DFT (PBEsol) predicts that the band of the Zn-O stretch of O bonded to Hf and Zn (the higher in wavenumber of 2 such; one mode per cell) at the reacting site after the step Hf-O-H* + ZnEt2 → Hf-O-ZnEt* + C2H6 (earlier: HfCl4 binds at O-H and loses Cl as HCl, then H2O replaces the grafted group's Cl with OH, releasing HCl (three times)) on α-cristobalite SiO$_{2}$(101) slab bearing 4.9 single silanols (≡Si-OH) per square nanometer of surface (1.6 nm² supercell) (remark: another conformer than in r2SCAN+rVV10; the product may have lower forms) has an avg. bond length (stretching bonds) of 1.847 Å.